{"compound": "Ru(10-10) with 1.1 F per nm² on its terrace", "system": "etch step *Ru + *F → RuF(g) (the Ru is an adatom, and takes F from the terrace), 0.92 nm² cell", "method": "r²SCAN+rVV10", "remark": "its electronic state is in doubt; r2SCAN+rVV10's magnetism here may be an artefact; the saddle may be that of another motion", "ruthenium-fluorine distance in the transition-state geometry, for the bond that forms [Å]": 3.07, "ruthenium-fluorine distance in the transition-state geometry, for the bond that breaks [Å]": 3.54, "lower bound on the magnitude of the transition-state imaginary frequency [cm^-1]": 59}
{"compound": "reaction WH2Cp2* → WH2(Cp)* + (Cp)* on W(110)", "method": "RPBE//rev-vdW-DF2", "remark": "an adsorbate's ring lies on the surface, and has nearly left its metal; the barrier may be too low, as DFT didn't follow the whole path; the barrier may be far too high, as the path may not begin at the reactant's lowest pose; it probably has a faster way to split", "intrinsic activation energy of the surface step, from the adsorbed reactant [eV]": 0.40}
{"compound": "initially adsorbate-free Cu(111) slab with Cl added at an areal density of 9.1 nm⁻²", "system": "recoil ejection of CuCl from the surface, kick along the outward normal to the group CuCl as a whole with ligands that it shared with its neighbours, which has 9 Cu-Cu, 2 Cu-Cl and 2 Cl-Cu bonds to the surface and whose Cu lies 1.60 Å below the highest atom, 0.66 nm² cell at 0 K", "method": "r2SCAN meta-GGA", "remark": "this method missed its lab check on differences between elements' cohesive energies", "ΔE for removal of neutral CuCl to infinity (all atoms frozen) [eV]": 4.20}
{"compound": "sapphire (Al2O3)", "system": "O–Y complex (O_i–Y_Al), in its lowest form at each charge", "method": "r2SCAN meta-GGA", "remark": "not checked against measurements", "lowest eigenvalue of the elastic dipole tensor in charge state 0 (positive for lattice expansion) [eV]": 26.3, "second-largest principal component of the elastic dipole tensor for charge state 0 (positive if the defect expands the lattice) [eV]": 32.1, "largest eigenvalue of the defect force-dipole tensor at charge 0 (positive when the defect expands the lattice) [eV]": 53.4}